Simulation summary

With DFT-r2SCAN, we obtain for Sr<sub>2</sub>MgZr<sub>3</sub>N<sub>6</sub> (space group C2/m, monoclinic) a density of 5.592 g/cm³, a mean nearest-neighbour distance of 2.305 Å, an a-axis lattice constant of 5.784 Å, a lattice constant b of 10.02 Å, a length of lattice vector c of 6.022 Å and an angle β between the conventional lattice vectors a and c of 108.6 deg.
With DFT-r2SCAN, we obtain for SrSO4 (space group I41/amd) a density of 3.633 g/cm³, a mean nearest-neighbour distance of 1.655 Å, an a-axis lattice constant of 7.252 Å, a length of lattice vector c of 6.385 Å and a mean bond length between the Sr site and its 8 nearest neighbours of 2.571 Å. In the lab, SrSO4 (celestite, Pnma) shows a density of 3.971 g/cm³.
With DFT-r2SCAN, we obtain for In<sub>5</sub>GaP<sub>4</sub>Bi<sub>2</sub> (space group P3m1, trigonal) a density of 5.729 g/cm³, a mean nearest-neighbour distance of 2.576 Å, an a-axis lattice constant of 4.301 Å, a length of lattice vector c of 21.45 Å and a mean bond length between the Bi site and its 4 nearest neighbours of 2.835 Å.
Calculations on BiSbO<sub>4</sub> (space group I4<sub>1</sub>/a, tetragonal) with DFT-HSE06 yield a density of 8.053 g/cm³, a mean nearest-neighbour distance of 1.977 Å, an a-axis lattice constant of 5.324 Å, a length of lattice vector c of 11.48 Å and a mean bond length between the Sb site and its 4 nearest neighbours of 1.891 Å.
Calculations on Bi2Sr4Rb3KAs2 (space group Imm2) with DFT-HSE06 yield a density of 3.830 g/cm³, a mean nearest-neighbour distance of 3.303 Å, an a-axis lattice constant of 7.875 Å, a lattice constant b of 7.988 Å, a length of lattice vector c of 16.73 Å and a mean nearest-neighbour (NN) distance of bismuth for a coordination number of 5 of 3.415 Å.
With DFT-r2SCAN, we obtain for NbWAu<sub>8</sub> (space group Cmmm, orthorhombic) a density of 17.83 g/cm³, a mean nearest-neighbour distance of 2.862 Å, an a-axis lattice constant of 4.071 Å, a lattice constant b of 20.80 Å, a length of lattice vector c of 4.073 Å and a mean bond length between the Nb site and its 12 nearest neighbours of 2.860 Å.
Calculations on ZnSbP (space group I2<sub>1</sub>2<sub>1</sub>2<sub>1</sub>, orthorhombic) with DFT-r2SCAN yield a density of 5.333 g/cm³, a mean nearest-neighbour distance of 2.468 Å, an a-axis lattice constant of 4.495 Å, a lattice constant b of 7.201 Å, a length of lattice vector c of 8.393 Å and a mean bond length between the Sb site and its 4 nearest neighbours of 2.657 Å.
Calculations on ZrRu<sub>2</sub>Sb (space group P4/mmm, tetragonal) with DFT-r2SCAN yield a density of 10.24 g/cm³, a mean nearest-neighbour distance of 2.807 Å, an a-axis lattice constant of 4.375 Å, a length of lattice vector c of 3.517 Å and a mean bond length between the Zr site and its 14 nearest neighbours of 2.990 Å.